Relaxed structures from a DFT study of Si on Al's site near the interface of amorphous Al2O3 on amorphous InGaZnO4

They can include metastable forms and reference structures, such as a clean host or a free molecule. Learned potentials proposed many of the starting structures, and made any amorphous part.

A periodic cell (Al51Ga20In20O158SiZn20, net moment 1 μB), relaxed in r2SCAN:
270
Lattice="11 0 0 0 11 0 0 0 25.6374" pbc="T T T"
O 7.561 9.483 0.21
O 0.259 9.91 0.226
Ga 8.287 3.762 0.307
In 2.553 3.949 0.501
Zn 6.941 0.256 0.692
Zn 3.52 0.546 0.677
O 5.684 7.193 0.661
In 9.395 9.086 1.048
Ga 5.673 5.303 1.073
O 8.949 5.342 1.086
In 3.553 7.518 1.094
O 1.366 7.719 1.133
O 5.813 3.227 1.167
In 10.933 6.137 1.163
O 3.819 5.39 1.313
O 9.071 2.675 1.603
Zn 10.979 2.889 1.638
O 3.317 9.827 1.608
O 0.382 0.96 1.729
O 3.055 2.198 1.654
Zn 1.438 9.646 1.84
O 0.923 4.474 2.178
O 5.814 0.297 2.357
O 8.772 10.611 2.444
O 9.635 7.549 2.531
Ga 5.777 2.13 2.574
O 6.375 5.554 2.856
Zn 8.431 5.825 2.95
Ga 10.345 0.305 3.087
O 4.26 7.707 3.099
Ga 2.824 2.03 3.456
Zn 8.85 2.89 3.509
O 0.387 9.738 3.506
In 4.237 9.89 3.509
O 1.037 6.719 3.721
O 7.142 2.123 3.823
O 4.578 2.698 3.898
Zn 4.967 4.708 3.972
Ga 1.315 4.878 3.985
Ga 10.72 7.987 3.974
In 7.347 10.932 4.111
O 2.888 0.38 4.216
O 9.372 4.568 4.244
Zn 2.85 7.13 4.303
In 6.01 7.329 4.279
O 1.605 3.019 4.364
O 10.091 1.481 4.482
O 6.001 9.395 4.463
O 3.192 5.199 4.59
O 7.917 6.898 4.968
Zn 1.564 10.19 5.074
O 2.936 8.846 5.157
O 8.743 10.072 5.448
Ga 5.732 2.454 5.49
O 6.17 4.267 5.535
Zn 0.145 2.957 5.685
O 10.641 8.148 5.779
O 6.58 0.912 5.933
O 0.85 4.93 5.935
In 8.301 5.005 5.953
O 5.051 6.845 6.13
In 2.802 4.114 6.434
In 9.75 0.548 6.462
In 8.628 8.246 6.539
O 4.162 2.401 6.609
Zn 0.271 6.565 6.758
O 0.796 10.76 6.777
In 3.872 8.311 6.955
Zn 2.768 0.95 7.079
O 9.765 2.636 7.061
O 1.534 2.551 7.205
Zn 5.695 5.407 7.327
O 4.157 10.419 7.337
O 9.375 6.347 7.384
O 1.718 7.706 7.649
In 6.355 10.86 7.671
O 7.461 4.442 7.794
O 7.04 8.859 7.784
Ga 0.779 9.315 7.96
O 4.039 4.564 8.123
O 8.448 0.436 8.152
In 8.114 2.579 8.509
O 6.095 1.89 8.639
Ga 4.423 2.709 8.552
In 0.253 3.058 8.803
O 10.134 9.072 8.803
Zn 8.54 5.596 9.026
O 3.331 1.194 9.12
O 4.214 8.329 9.069
O 6.012 6.137 9.236
Ga 3.871 10.225 9.243
O 1.96 9.792 9.383
Zn 2.219 7.61 9.594
In 6.354 8.178 9.629
O 10.922 1.216 9.744
O 9.456 3.88 9.677
O 5.669 10.427 9.901
In 9.368 10.895 9.995
Zn 1.66 0.57 10.104
O 1.702 3.868 10.068
Ga 4.66 5.282 10.139
O 8.343 7.108 10.339
O 4.59 3.415 10.386
Ga 10.024 7.958 10.383
O 0.498 6.905 10.456
Zn 6.126 1.352 10.551
O 8.082 1.535 10.592
O 3.201 6.373 10.707
Ga 2.968 3.003 11.217
O 9.841 9.463 11.484
In 1.224 5.274 11.598
O 2.273 1.391 11.725
In 9.173 2.91 11.661
O 3.46 9.34 11.744
O 5.428 5.874 11.919
Zn 7.407 6.192 11.878
Ga 4.267 7.467 11.864
O 5.946 8.45 11.924
O 5.223 1.288 12.23
Zn 5.077 10.373 12.187
O 0.022 3.36 12.37
O 8.258 4.607 12.485
O 2.837 4.216 12.591
O 10.163 0.801 12.873
Ga 0.899 1.514 12.911
Ga 10.557 9.902 13.196
O 0.693 8.328 13.336
Ga 2.43 9.08 13.251
Zn 4.389 4.936 13.412
O 0.391 5.578 13.531
O 3.397 7.335 13.461
O 8.101 7.544 13.56
Ga 5.95 2.064 13.686
O 7.814 2.171 13.726
Ga 6.499 8.465 13.734
O 1.387 10.714 13.754
O 5.951 3.895 14.019
O 6.193 10.221 14.026
Al 7.805 4.037 14.09
Al 0.071 3.956 14.172
O 0.986 2.449 14.425
Al 0.615 6.992 14.485
O 9.597 9.984 14.78
In 9.276 1.12 14.914
O 9.428 3.708 14.906
O 3.152 9.273 15.022
O 7.571 5.631 15.116
Si 8.49 7.008 15.066
O 5.692 7.581 15.23
Al 3.638 7.501 15.309
O 5.323 1.47 15.359
O 4.123 5.682 15.369
O 10.093 7.236 15.39
Al 1.926 10.451 15.497
O 1.931 6.748 15.59
Al 6.139 10.916 15.652
O 3.089 3.39 15.857
Al 5.818 5.698 15.906
O 0.686 4.272 16.028
Al 1.441 2.502 16.134
Al 2.449 5.048 16.064
O 7.768 0.276 16.24
O 8.117 8.21 16.166
O 2.254 0.942 16.282
Al 9.886 9.001 16.264
O 0.617 9.546 16.317
Al 4.622 2.766 16.423
O 10.546 1.875 16.559
O 5.8 4.081 16.749
Al 9.781 3.591 16.752
O 5.522 9.709 16.771
Al 6.505 8.181 16.947
O 8.045 2.736 17.273
O 8.903 5.055 17.337
O 3.848 7.681 17.266
O 6.478 6.421 17.434
Al 7.316 4.293 17.657
Al 7.85 1.1 17.805
O 2.481 5.224 17.834
O 2.802 10.188 17.777
O 4.322 1.926 17.927
Al 4.219 9.284 17.872
O 1.583 2.552 18.05
Al 1.1 9.586 18.025
Al 2.679 1.037 18.138
O 10.073 9.074 18.284
Al 2.692 6.87 18.364
O 10.384 3.481 18.541
Al 10.88 1.747 18.606
O 1.326 7.957 18.568
O 6.446 0.485 18.666
O 9.302 0.771 18.741
Al 1.148 4.28 18.66
O 6.807 8.525 18.692
O 0.835 0.155 18.796
O 0.124 5.742 18.888
Al 7.181 6.76 19.142
Al 9.441 5.051 19.158
Al 10.658 7.413 19.238
O 7.386 4.743 19.368
O 8.922 6.846 19.362
Al 5.111 1.5 19.493
O 4.572 9.305 19.65
Al 9.462 10.241 19.588
Al 6.385 9.943 19.815
O 3.338 0.887 19.893
O 3.429 6.731 19.958
O 1.875 4.214 20.344
O 0.454 1.871 20.419
O 5.93 6.407 20.376
O 5.968 2.785 20.471
O 8.005 10.161 20.515
Al 0.97 0.159 20.684
Al 6.132 4.625 20.793
Al 4.831 7.753 20.779
O 2.085 9.739 20.83
O 5.557 0.334 20.898
O 9.74 4.708 20.91
O 0.09 7.489 20.963
O 10.464 10.27 21.005
Al 3.764 10.468 20.953
Al 2.926 5.457 21.069
Al 1.268 2.97 21.468
O 6.197 8.78 21.473
O 4.355 4.562 21.643
Al 6.583 1.653 21.834
Al 0.014 5.787 21.773
Al 1.65 8.159 21.761
O 3.594 8.22 22.027
O 1.781 6.265 22.14
Al 7.585 9.616 22.147
O 8.251 2.333 22.248
O 7.169 4.844 22.307
Al 8.858 4.189 22.371
O 0.974 0.435 22.5
O 2.662 2.438 22.499
O 0.39 3.948 22.616
Al 10.593 10.213 22.835
O 3.848 10.92 22.764
Al 4.116 3.352 22.921
O 6.975 0.098 23.018
O 9.057 9.072 22.983
O 5.586 2.384 23.135
O 9.764 5.941 23.065
Al 2.436 0.831 23.295
O 0.756 8.841 23.261
O 5.011 6.432 23.609
Al 6.567 5.754 23.711
Al 4.13 7.9 23.655
Al 9.264 7.454 23.761
Al 5.332 10.827 23.753
Al 8.691 1.723 23.874
O 9.986 0.525 24.161
O 9.292 3.545 24.202
O 7.564 7.166 24.191
Al 0.082 3.929 24.32
O 5.343 9.12 24.254
O 4.034 3.471 24.686
O 2.81 8.046 24.776
O 2.121 0.528 24.957
Al 5.692 2.639 25.027
Al 1.026 8.39 25.009
O 6.679 4.608 25.1
O 5.176 0.807 25.239
O 7.486 1.951 25.181
O 0.976 5.145 25.203
O 10.254 7.657 25.22
Al 6.544 8.222 25.206
O 0.56 2.571 25.336
Al 0.415 0.74 25.494

A periodic cell (Al51Ga20In20O158SiZn20, charge +1), relaxed in r2SCAN:
270
Lattice="11 0 0 0 11 0 0 0 25.6374" pbc="T T T"
O 7.585 9.483 0.222
O 0.298 9.917 0.228
Ga 8.301 3.744 0.328
In 2.579 3.953 0.5
O 5.703 7.17 0.635
Zn 6.994 0.259 0.728
Zn 3.581 0.547 0.709
In 9.425 9.103 1.05
Ga 5.698 5.293 1.077
O 8.969 5.325 1.093
In 3.585 7.513 1.087
O 1.404 7.725 1.148
O 5.865 3.236 1.171
In 10.952 6.152 1.205
O 3.845 5.383 1.327
O 3.101 2.216 1.648
O 9.099 2.655 1.608
O 3.348 9.813 1.598
O 0.419 0.968 1.74
Zn 0 2.893 1.653
Zn 1.471 9.661 1.843
O 0.93 4.473 2.188
O 5.808 0.299 2.357
O 8.76 10.64 2.417
O 9.624 7.558 2.53
Ga 5.773 2.133 2.572
O 6.391 5.568 2.858
Zn 8.432 5.833 2.943
Ga 10.337 0.323 3.063
O 4.298 7.704 3.087
Ga 2.829 2.046 3.439
Zn 8.837 2.906 3.5
O 0.364 9.746 3.472
In 4.254 9.893 3.496
O 1.016 6.727 3.69
O 7.148 2.116 3.804
O 4.578 2.713 3.884
Zn 4.959 4.727 3.953
Ga 1.316 4.889 3.975
Ga 10.71 8.002 3.965
In 7.345 10.945 4.11
O 2.89 0.383 4.157
O 9.355 4.574 4.247
Zn 2.844 7.135 4.237
In 6.024 7.34 4.288
O 1.617 3.026 4.359
O 10.088 1.49 4.458
O 6.001 9.408 4.48
O 3.181 5.215 4.56
O 7.927 6.924 4.969
Zn 1.562 10.222 5.007
O 2.912 8.856 5.079
O 8.753 10.082 5.424
Ga 5.697 2.467 5.487
O 6.151 4.272 5.506
Zn 0.096 2.978 5.628
O 10.642 8.162 5.763
O 6.57 0.934 5.916
O 0.826 4.934 5.899
In 8.26 5.025 5.937
O 5.039 6.854 6.114
In 9.74 0.567 6.438
In 2.767 4.086 6.381
O 4.122 2.374 6.569
In 8.647 8.27 6.558
Zn 0.263 6.565 6.724
O 0.793 10.787 6.7
In 3.843 8.337 6.875
Zn 2.709 0.971 7.044
O 9.698 2.648 6.99
O 1.468 2.54 7.135
O 4.08 10.453 7.252
Zn 5.617 5.416 7.354
O 9.378 6.34 7.368
O 1.72 7.721 7.574
In 6.304 10.859 7.624
O 6.999 8.85 7.725
O 7.399 4.466 7.755
Ga 0.793 9.328 7.853
O 3.968 4.545 8.034
O 8.395 0.447 8.091
In 8.044 2.583 8.441
Ga 4.376 2.747 8.525
O 6.045 1.928 8.605
O 10.084 9.103 8.562
In 0.213 3.061 8.738
Zn 8.479 5.55 8.999
O 4.149 8.375 8.968
O 3.275 1.223 9.112
Ga 3.834 10.282 9.161
O 5.918 6.105 9.263
O 1.922 9.805 9.326
Zn 2.282 7.666 9.531
In 6.249 8.172 9.548
O 10.896 1.175 9.578
O 9.401 3.833 9.566
O 5.645 10.463 9.72
O 1.702 3.898 9.911
In 9.309 10.945 9.915
Ga 9.975 7.928 10.041
Zn 1.593 0.539 10.11
O 8.324 7.111 10.16
Ga 4.69 5.279 10.336
O 0.503 7 10.31
O 4.537 3.403 10.376
Zn 6.057 1.303 10.507
O 8.03 1.522 10.564
O 3.206 6.449 10.732
Ga 2.85 2.985 11.113
O 9.796 9.405 11.231
In 1.289 5.402 11.429
In 9.153 2.937 11.58
O 2.135 1.408 11.71
O 5.969 8.388 11.661
Zn 7.37 6.496 11.871
O 3.475 9.372 11.873
O 5.376 5.892 12.041
Ga 4.28 7.53 11.96
O 10.902 3.823 12.052
O 7.999 4.631 12.215
O 5.34 1.071 12.257
Zn 5.292 10.146 12.336
O 2.778 4.219 12.449
O 10.105 1.224 12.796
Ga 9.846 8.932 12.988
Ga 0.943 1.293 13.087
O 8.354 7.744 13.191
Ga 2.358 9.172 13.324
Zn 4.18 4.984 13.434
O 0.58 8.313 13.423
O 3.32 7.342 13.527
O 0.788 5.641 13.566
Ga 5.877 1.986 13.697
O 7.758 2.359 13.849
Al 0.129 4.069 13.75
Al 7.421 4.135 13.758
O 5.676 3.809 13.899
O 1.495 10.769 13.949
O 6.334 10.096 14.142
O 1.011 2.678 14.298
Ga 7.151 8.469 14.363
O 9.484 9.903 14.495
Al 0.712 6.991 14.579
In 9.22 1.032 14.717
O 9.618 4.378 14.716
O 7.468 5.562 14.95
O 3.078 9.223 15.13
Al 3.641 7.507 15.349
O 5.746 7.546 15.338
O 5.284 1.419 15.383
O 4.101 5.687 15.399
O 10.048 7.033 15.422
Si 9.043 5.708 15.496
Al 1.885 10.4 15.695
Al 6.162 10.905 15.723
O 1.932 6.763 15.777
O 3.03 3.391 15.882
Al 5.798 5.739 15.917
Al 9.746 8.914 15.962
Al 1.347 2.532 16.08
O 8.029 8.487 16.129
O 7.81 0.355 16.206
O 10.452 1.925 16.234
Al 2.465 5.056 16.167
O 2.13 0.985 16.333
Al 4.571 2.743 16.424
O 0.384 9.537 16.377
O 0.671 4.24 16.481
O 5.771 4.072 16.721
Al 9.869 3.486 16.843
O 5.515 9.725 16.851
O 8.936 5.117 17.014
Al 6.522 8.171 17.015
O 8.1 2.821 17.252
O 3.942 7.658 17.319
O 6.641 6.325 17.449
Al 7.273 4.334 17.63
O 2.658 10.128 17.676
Al 7.917 1.152 17.787
O 4.263 1.903 17.933
O 2.605 5.214 17.925
Al 4.148 9.31 17.866
Al 0.916 9.527 18.121
Al 2.589 1.018 18.176
O 1.47 2.501 18.163
Al 2.76 6.876 18.405
O 6.498 0.527 18.64
O 10.23 3.434 18.625
Al 1.158 4.302 18.552
O 1.36 7.9 18.596
O 10.164 9.03 18.637
O 6.846 8.476 18.743
O 9.348 0.791 18.764
O 0.837 0.149 18.913
Al 10.9 1.77 18.901
O 0.072 5.685 18.884
Al 7.243 6.749 19.189
O 7.547 4.684 19.339
Al 10.696 7.375 19.332
Al 9.472 4.981 19.409
O 8.961 6.757 19.442
Al 5.108 1.472 19.48
O 4.58 9.305 19.627
Al 9.489 10.277 19.701
Al 6.402 9.945 19.807
O 3.341 0.813 19.891
O 3.483 6.739 20.004
O 1.864 4.245 20.338
O 5.996 2.77 20.45
O 5.968 6.335 20.351
O 7.997 10.208 20.547
O 0.46 1.864 20.604
Al 0.997 0.128 20.805
Al 6.147 4.58 20.82
Al 4.882 7.726 20.782
O 5.574 0.316 20.881
O 2.076 9.696 20.863
O 0.147 7.394 21.046
Al 3.775 10.399 20.988
O 9.834 4.626 21.075
Al 2.963 5.445 21.076
O 10.444 10.34 21.14
O 6.249 8.739 21.448
Al 1.351 3.018 21.515
O 4.386 4.528 21.633
Al 6.603 1.62 21.83
Al 1.69 8.134 21.812
Al 0.124 5.742 21.93
O 3.665 8.293 22.022
O 1.903 6.277 22.215
Al 7.607 9.599 22.164
O 8.262 2.316 22.27
O 7.194 4.84 22.313
O 2.728 2.406 22.495
Al 8.849 4.151 22.463
O 1.043 0.37 22.606
O 0.578 4.012 22.712
O 3.899 10.914 22.786
Al 4.156 3.342 22.932
Al 10.616 10.199 22.93
O 6.995 0.084 23.025
O 9.067 9.054 23.025
O 5.626 2.38 23.134
O 9.822 5.913 23.169
Al 2.505 0.828 23.344
O 0.764 8.795 23.297
O 5.032 6.428 23.546
Al 6.582 5.756 23.717
Al 4.166 7.904 23.65
Al 9.294 7.442 23.805
Al 5.369 10.819 23.785
Al 8.711 1.694 23.89
O 10.009 0.518 24.207
O 9.337 3.516 24.206
O 7.588 7.153 24.204
O 5.384 9.109 24.261
Al 0.113 3.958 24.372
O 4.071 3.472 24.691
O 2.848 8.04 24.775
O 2.181 0.553 25.006
Al 5.729 2.641 25.029
Al 1.062 8.375 25.038
O 6.704 4.596 25.087
O 7.518 1.949 25.195
Al 6.581 8.219 25.217
O 5.22 0.812 25.255
O 1.002 5.176 25.251
O 10.272 7.664 25.268
O 0.604 2.588 25.359
Al 0.467 0.753 25.513

A periodic cell (Al51Ga20In20O158SiZn20, charge +1), relaxed in r2SCAN:
270
Lattice="11 0 0 0 11 0 0 0 25.6374" pbc="T T T"
O 7.55 9.484 0.239
O 0.251 9.915 0.244
Ga 8.284 3.76 0.316
In 2.555 3.962 0.511
Zn 6.918 0.258 0.676
Zn 3.514 0.553 0.691
O 5.69 7.203 0.693
Ga 5.677 5.313 1.083
O 8.953 5.336 1.104
In 3.559 7.522 1.098
O 1.367 7.721 1.149
In 9.389 9.087 1.06
O 5.822 3.236 1.183
In 10.93 6.141 1.164
O 3.823 5.395 1.345
O 9.069 2.673 1.619
Zn 10.978 2.9 1.639
O 3.319 9.837 1.632
O 0.392 0.972 1.745
O 3.063 2.208 1.667
Zn 1.44 9.647 1.841
O 0.916 4.484 2.196
O 5.827 0.294 2.376
O 8.79 10.599 2.485
Ga 5.789 2.127 2.576
O 9.637 7.549 2.553
O 6.389 5.568 2.876
Zn 8.442 5.819 2.956
Ga 10.362 0.31 3.098
O 4.284 7.718 3.109
Ga 2.845 2.034 3.464
Zn 8.855 2.892 3.516
O 0.399 9.739 3.518
In 4.258 9.898 3.516
O 1.048 6.725 3.75
O 7.149 2.121 3.837
O 4.598 2.704 3.903
Zn 4.981 4.711 3.971
Ga 1.331 4.884 3.99
Ga 10.727 7.991 3.986
In 7.372 10.927 4.129
O 2.919 0.393 4.25
O 9.367 4.565 4.267
Zn 2.867 7.137 4.292
In 6.033 7.339 4.285
O 1.633 3.026 4.374
O 10.103 1.475 4.504
O 6.013 9.404 4.495
O 3.208 5.205 4.595
O 7.928 6.916 5.008
Zn 1.583 10.189 5.061
O 2.953 8.849 5.159
Ga 5.775 2.45 5.479
O 6.189 4.27 5.542
O 8.754 10.067 5.491
Zn 0.154 2.947 5.671
O 10.659 8.145 5.795
O 0.863 4.915 5.946
O 6.648 0.928 5.96
In 8.298 5.018 5.965
O 5.075 6.842 6.134
In 2.823 4.086 6.41
In 9.775 0.539 6.489
O 4.199 2.378 6.59
In 8.664 8.247 6.587
Zn 0.293 6.554 6.753
O 0.816 10.749 6.763
In 3.89 8.302 6.945
Zn 2.808 0.939 7.044
O 9.788 2.623 7.066
O 1.56 2.527 7.18
Zn 5.693 5.396 7.334
O 4.2 10.409 7.317
O 9.395 6.332 7.398
O 1.751 7.692 7.634
In 6.397 10.847 7.675
O 7.474 4.427 7.806
O 7.063 8.847 7.819
Ga 0.801 9.295 7.932
O 4.047 4.536 8.094
O 8.485 0.415 8.184
In 8.141 2.564 8.509
Ga 4.462 2.702 8.522
O 6.125 1.869 8.635
O 10.15 9.047 8.748
In 0.29 3.054 8.776
Zn 8.544 5.577 9.037
O 3.372 1.186 9.1
O 4.228 8.321 9.057
O 6.016 6.126 9.239
Ga 3.896 10.22 9.211
O 1.987 9.784 9.346
O 10.976 1.181 9.632
Zn 2.259 7.612 9.589
In 6.349 8.16 9.649
O 9.501 3.872 9.661
O 5.685 10.409 9.898
O 1.75 3.84 10.04
In 9.414 10.925 10.043
Zn 1.697 0.559 10.071
Ga 4.718 5.267 10.204
O 8.348 7.089 10.33
Ga 10.041 7.924 10.317
O 4.653 3.394 10.365
O 0.527 6.889 10.405
Zn 6.145 1.363 10.557
O 8.101 1.563 10.577
O 3.231 6.355 10.713
Ga 3.025 2.971 11.177
O 9.815 9.41 11.422
In 9.213 2.927 11.646
In 1.311 5.269 11.562
O 2.341 1.359 11.694
O 3.419 9.312 11.745
Ga 4.264 7.447 11.912
O 5.456 5.872 11.954
Zn 7.455 6.227 11.953
O 5.918 8.475 11.952
Zn 5.043 10.339 12.118
O 5.283 1.216 12.252
O 0.077 3.35 12.35
O 8.264 4.585 12.488
O 10.222 0.784 12.607
O 2.903 4.154 12.563
Ga 0.935 1.504 12.829
Ga 10.542 9.883 13.12
O 0.641 8.312 13.341
Ga 2.387 9.063 13.266
Zn 4.441 4.833 13.44
O 0.551 5.534 13.473
O 3.368 7.348 13.479
O 8.04 7.522 13.54
Ga 6.046 1.909 13.736
O 7.902 2.123 13.725
O 1.342 10.708 13.726
Ga 6.488 8.496 13.776
O 5.966 3.751 13.997
Al 7.788 4.015 14.093
O 6.312 10.252 14.126
Al 0.086 3.969 14.157
O 0.751 2.288 14.448
Al 0.576 6.946 14.476
O 9.485 10.132 14.605
In 9.534 1.264 14.763
O 9.431 3.712 14.903
Si 8.482 6.953 15.036
O 7.483 5.609 15.095
O 3.025 9.252 15.06
O 10.034 6.85 15.244
O 4.122 5.665 15.34
Al 3.593 7.495 15.323
O 5.658 7.607 15.251
O 5.538 1.429 15.49
Al 1.809 10.454 15.511
O 1.908 6.729 15.588
O 3.103 3.344 15.796
Al 6.309 10.855 15.782
O 0.731 4.237 15.943
Al 5.795 5.716 15.94
Al 2.458 5.025 16.032
Al 1.429 2.492 16.128
O 8.138 8.216 16.114
O 2.237 0.942 16.261
Al 9.464 9.582 16.341
O 0.338 9.774 16.326
Al 4.639 2.73 16.425
O 8.038 10.924 16.506
O 10.514 1.873 16.607
Al 9.731 3.56 16.765
O 5.765 4.087 16.768
O 5.508 9.694 16.813
Al 6.513 8.179 16.963
O 7.994 2.665 17.217
O 8.847 5.001 17.348
O 3.798 7.668 17.255
O 6.461 6.442 17.443
Al 7.28 4.227 17.678
O 2.697 10.154 17.738
O 2.456 5.215 17.805
Al 4.141 9.28 17.849
Al 7.906 1.077 17.895
O 4.285 1.905 17.925
O 1.571 2.562 18.044
Al 0.937 9.623 18.002
Al 2.637 1.014 18.136
Al 2.6 6.881 18.328
O 9.984 9.189 18.376
O 10.377 3.498 18.54
O 1.225 7.979 18.482
O 6.437 0.502 18.657
Al 10.892 1.78 18.673
Al 1.145 4.292 18.669
O 6.83 8.531 18.705
O 0.825 0.186 18.832
O 9.308 0.868 18.898
O 0.115 5.752 18.905
Al 7.155 6.754 19.143
Al 9.428 5.052 19.156
Al 10.605 7.438 19.218
O 8.896 6.829 19.341
O 7.345 4.722 19.375
Al 5.08 1.498 19.492
O 4.545 9.31 19.624
Al 9.437 10.305 19.692
Al 6.364 9.938 19.814
O 3.31 0.874 19.889
O 3.357 6.763 19.927
O 1.876 4.224 20.345
O 5.884 6.407 20.361
O 0.469 1.894 20.459
O 5.926 2.784 20.483
O 7.961 10.204 20.56
Al 0.971 0.174 20.723
Al 4.79 7.762 20.749
Al 6.097 4.628 20.798
O 5.529 0.332 20.891
O 9.715 4.713 20.912
O 0.059 7.514 20.947
O 2.069 9.742 20.854
Al 3.75 10.469 20.956
Al 2.902 5.488 21.061
O 10.454 10.307 21.074
Al 1.28 2.998 21.492
O 6.165 8.779 21.466
O 4.33 4.594 21.655
Al 6.557 1.653 21.842
Al 10.983 5.809 21.76
Al 1.619 8.167 21.761
O 3.579 8.201 22.028
O 1.746 6.282 22.134
Al 7.544 9.616 22.172
O 8.229 2.34 22.261
O 7.145 4.856 22.31
Al 8.835 4.197 22.372
O 0.974 0.446 22.542
O 2.663 2.456 22.525
O 0.381 3.969 22.624
O 3.837 10.922 22.775
Al 4.11 3.382 22.936
Al 10.581 10.229 22.878
O 6.938 0.104 23.032
O 9.027 9.087 23.011
O 5.575 2.405 23.148
O 9.745 5.956 23.065
Al 2.439 0.847 23.317
O 0.731 8.838 23.278
Al 6.558 5.76 23.723
O 4.997 6.429 23.665
Al 4.12 7.9 23.657
Al 9.253 7.466 23.771
Al 5.309 10.827 23.769
Al 8.684 1.738 23.883
O 9.973 0.537 24.193
O 9.285 3.554 24.213
O 7.555 7.17 24.208
Al 0.077 3.941 24.324
O 5.334 9.12 24.268
O 4.034 3.49 24.706
O 2.806 8.059 24.79
O 2.12 0.536 24.98
Al 5.688 2.653 25.034
Al 1.02 8.392 25.018
O 6.68 4.615 25.116
O 7.48 1.958 25.194
O 0.976 5.152 25.216
O 10.243 7.66 25.24
Al 6.535 8.223 25.219
O 5.168 0.816 25.254
O 0.558 2.583 25.348
Al 0.412 0.75 25.506
